crystal  space group  theory  remark  energy relative to the composition-weighted average of TaSe2 and NbSe2 in their P-3m1 forms [meV/atom]
Ta3NbSe8  P-3m1  HSE12s  doubtful: it includes the strain energy of another functional's geometry  -2.154